InZrPt2 [Fm-3m] / r2SCAN / net magnetic moment μ 0.00 μ_B/atom
orthorhombic CrLaO3 / r2SCAN / Λ at κ_cum/κ_L = 0.5 (r2SCAN phonon BTE, 300 K) 49.6 nm / relative weight of four-phonon processes in the scattering of heat-conducting phonons at 300 K (r2SCAN Boltzmann transport) 6.2 %
GaIrTi6 [Pm-3] / LDA / net magnetic moment μ 0.00 μ_B/atom
As2OSe2 [P-1] / r2SCAN+rVV10 / shear modulus μ 14 GPa / modulus of elasticity in tension 33 GPa
Ni9Mn7(111) [I4/mmm] / r2SCAN / work function Φ 4.76 eV
LaKSe2 [R-3m] / DD-r2SCANH with spin-orbit coupling / E_g^dir − E_g (DD-r2SCANH) 0.44 eV
PdRhBa2 [P63/mmc] / rev-vdW-DF2 / ρ_calc 5.60 g cm⁻³ / energy above the lowest-energy combination of other phases 68 meV/atom / electronic density of states at the Fermi level N(E_F) 0.52 per eV per atom
UMnO4 [Imma] / r2SCAN+U / largest atomic magnetic moment 4.12 μ_B / saturation magnetization 0.75 T / FM stabilisation energy against the most favourable competing order 5 meV per magnetic atom
Pm2TlI2 [R-3m] / rev-vdW-DF2 / E_form -0.97 eV per atom
Ag2HgSiSe4 [I-42m] / HSE06 / theoretical smallest direct gap 0.99 eV / theoretical energy gap including spin-orbit interaction 0.89 eV / ρ_calc 6.07 g cm⁻³ / energy above the lowest-energy combination of other phases 5 meV/atom
ZrY2O5 [P21/c] / DD-r2SCANH with spin-orbit coupling / theoretical electronic band gap 6.54 eV
CuCa5Si3 [P63/mcm] / r2SCAN / net magnetic moment μ 0.00 μ_B/atom